Computed values

- Cs2PbCl2At2 (I4/mmm), (100) surface, 14.1 Å film: hybrid DFT (HSE06) surface energy 0.12 J/m²
- ordered Zr0.8Ti0.2In (P4/mmm, no. 123): DFT (PBEsol) density of states within about 0.2 eV of the Fermi level 0.709 states/eV per atom, shear modulus (Hill average) 53.62 GPa, Young's modulus (Hill average) 137.5 GPa, elastic constant C11 174.1 GPa, elastic constant C12 58.30 GPa, elastic constant C13 83.42 GPa
- BiAuLa (P6_3/mmc, no. 194), Au-site In, 1 in 12: hybrid DFT (HSE06) calculated gap between filled and empty levels 0.000 eV
- (100) lithium orthoniobate surface (I4/mmm, no. 139), 4.1 Å film: optB88-vdW electron affinity 2.66 eV
- (010) dihafnium nitride surface (Pnnm, no. 58), 8.2 Å film: DFT (PBEsol) work function 3.58 eV
- (11-20) ZnKP surface (P6_3/mmc, no. 194), 6.1 Å film: hybrid DFT (HSE06) calculated band gap 1.78 eV
- (100) BiZrY surface (P4/nmm, no. 129), 4.3 Å film: DFT (PBEsol) density of states within about 0.2 eV of the Fermi level 1.506 states/eV per atom
- CoMnO4 (Imma, no. 74): HISS largest spin moment on one atom 2.830 μB
- CoUPbBaO6 (F-43m, no. 216): DFT (r2SCAN) (remark: doubtful: the cell and its end members may not have kept one structure) energy of mixing from Ba2UCoO6 and Pb2UCoO6 in the Fm-3m structure 0.894 meV/atom
- (110) In2GeS surface (I-42d, no. 122), 8.5 Å film: DFT (PBEsol) electron affinity 3.96 eV
- Zn3SSe2 (P3m1, no. 156), neutral Zn vacancy defect (site 4 of 6), 36-atom cell: DD-PBE0 calculated gap between filled and empty levels 0.000 eV
- Al4GaInAs6 (Cm, no. 8): r2SCAN+D3(BJ)-ATM calculated widest gap near the Fermi level 1.586 eV, calculated gap between filled and empty levels 1.586 eV